DFT results

IrBi2 in P21/c, No. 14, geometry optimized at the r²SCAN level, axis convention b < a < c | PBEsol (remark: without dispersion, so weakly bound layers or chains may lie too far apart) | mean Fermi velocity vF: 5.01 ×10⁵ m/s
reaction 11 Al(C2H5)3(g) + 2 Ta(CH3)3Cl2(g) → Ta2Al(s) + 6 Al(C2H5)2(CH3)(g) + 4 Al(C2H5)2Cl(g) + 13/2 C2H4(g) + 13/2 C2H6(g) | RPBE//rev-vdW-DF2 (remark: this method missed its lab check, putting depositions too far uphill) | electronic energy of reaction: -3.72 eV | Gibbs free energy of reaction at 200 °C and 1 bar partial pressure of each gas: -10.57 eV | Gibbs free energy of reaction at 300 °C and 1 bar partial pressure of each gas: -11.92 eV | Gibbs free energy of reaction at 400 °C and 1 bar partial pressure of each gas: -13.24 eV
wurtzite AlN co-doped with Mg (25% of cation sites) and Ta (12.5% of cation sites), (0001)-oriented film at -3% biaxial strain, single Al30Mg12Ta6N48 special quasirandom structure | PBEsol (remark: not checked against measurements) | unit-cell edge length a: 3.130 Å | c-axis lattice parameter: 5.192 Å
Si–O bond cleavage in Si(OH)F2-OSi(OH)3 (a cluster model of SiO2) by F⁻ in aqueous solution, 3 additional explicit water molecules, 1 M etchant, associative mechanism | PBE0-D3(BJ)/SMD//B3LYP-D4 (remark: this method missed its lab check) | relative free energy of the product complex (PC) at 25 °C, with the sum of the isolated reactants set to zero: -16.4 kJ mol⁻¹
amorphous InGaZnO4 with an amorphous HfO2 overlayer, Hf atom (bonded to 5 O at 1.96 to 2.12 Å; 2.9 Å from the defect's centre; 2.2 Å into the amorphous HfO2 from the interface) at an O vacancy with added H (charge +3; 0.2 Å into the amorphous InGaZnO4 from the interface) in a stack | HSE06 (remark: one small model of the interface; includes a wider rearrangement of the stack; atoms move off their sites; the passivant doesn't stay bonded at the defect) | IAO-derived net atomic charge q(Hf) in the ground state: 1.56 e
θ-CuAl2 grain boundary (asymmetric, 37°, planes (-4 -3 5)/(-1 0 1)) | RPBE (remark: not checked against measurements; a lower structure may exist) | grain boundary energy: 0.33 J/m²
hexagonal La2O3, N incorporated on the O sublattice adjacent to a vacant La site, charge +1, spin 1/2, on the O site with 4 La at a mean 2.39 Å, about C1 symmetry, nucleus: O with 1 N at 1.36 Å and 3 La at 2.59 to 2.67 Å, 1.36 Å from the atom with the most spin | DD-PBE0 on HSE06 geometries | ¹⁷O isotropic hyperfine coupling constant: -17.0 MHz | b(¹⁷O) in A∥ = a + 2b: -29.1 MHz | quadrupolar coupling constant χ of oxygen-17: -11.5 MHz | net spin within the atom's Voronoi cell: 0.164 electrons
NiSi in Pnma, No. 62, isostructural with MnP, axes chosen so that b < a < c, pulled parallel to [010], only the axial stress nonzero | r2SCAN | lateral strain ε_lat parallel to [100] at 12.5% axial extension: -3.4 % | lateral strain ε_lat parallel to [100] at 15% axial extension: -3.4 % | lateral strain ε_lat parallel to [100] at 15.8% axial extension: -3.5 % | lateral strain ε_lat parallel to [100] at 16.6% axial extension: -3.5 % | lateral strain ε_lat parallel to [100] at 17.5% axial extension: -3.5 % | lateral strain ε_lat parallel to [100] at 18.1% axial extension: -3.5 %
tellurium impurity at the CSL Σ5 (310)[001] symmetric tilt boundary in fcc silver, one Ag atom replaced by solute per 1.07 nm² of GB, 3.1 Å from the boundary plane | r2SCAN (remark: this method missed its lab check) | solute segregation energy, referenced to a substitutional site in bulk Ag (negative values favour segregation): -0.14 eV
Mo in Im-3m, No. 229, freestanding 2.28-nm-thick (111)-oriented thin film, 25 ML thick | PBEsol on rescaled r2SCAN geometries | Fermi-level DOS per atom: 0.685 states/(eV atom)
the reaction AlHF2* → AlHF* + F* on Al-terminated Al3Ta(110) | rev-vdW-DF2 (remark: this method missed its lab check; the top lies below the separated reactants or products) | energy barrier for the surface reaction from the adsorbed initial state: 0.68 eV | transition-state energy referenced to the vapor-phase reactant: -1.42 eV
ordered Hf0.5Zr0.5O2 in Pc, No. 7, Fe incorporated on the Hf sublattice, atomically ordered alloy, global-minimum geometry for each charge state q | HSE06 (remark: not checked against measurements) | double acceptor level (-1/-2) above Ev: 3.38 eV | ∂(ε(-1/-2) − E_VBM)/∂P: 27 meV/GPa | d[EC − ε(-1/-2)]/dP: -16 meV/GPa
dissociative attachment process e + NbF2 → F⁻ + NbF in the gas phase | ωB97M-V//ωB97X-D3(BJ) (remark: not checked against measurements) | Eth (thermochemical, 0 K): 3.25 eV
alpha-quartz SiO2 in P3221, No. 154, P incorporated on the Si sublattice adjacent to the O self-interstitial, charge 0, spin 1/2, about C2 symmetry, nucleus: O with 1 Si at 1.61 Å and 1 P at 1.65 Å, 2.14 Å from the atom with the most spin, mean of 2 alike | HSE06 | p-orbital spin population in the atom's PAW sphere: 0.102 electrons
OH-terminated amorphous Ta2O5 (4.7 OH nm⁻²), reaction O-H* + Ru(EtCp)2 → O-Ru(EtCp)* + EtCpH (Ru(EtCp)2 = bis(ethylcyclopentadienyl)ruthenium) at a full inhibitor layer of acetylacetone (enol) (bound by Hacac + OH* → C5H7O2* + H2O; 3.1 per nm²), less one molecule per cell,, A = 1.27 nm² per cell | r2SCAN+rVV10 (remark: not checked against measurements; a lower path may exist; one patch of a glass that a learned potential made; the slab has a lower form) | TS energy relative to separated reactants: 1.25 eV | activation barrier relative to the adsorbed state: 2.37 eV | ETS(inhibited) − ETS(uninhibited), each at its best site: 1.12 eV
AlH2(CH3)* on Al/Sc-terminated Al3Sc(111) | optB88-vdW//rev-vdW-DF2 (remark: the same calculation in rev-vdW-DF2 missed its lab check; some starts fell apart, so it may be short-lived) | chemisorption or physisorption energy (negative if bound): -1.92 eV | formation energy, ΔE_form, using solid Al, CH4 gas and H2 gas as references: -0.51 eV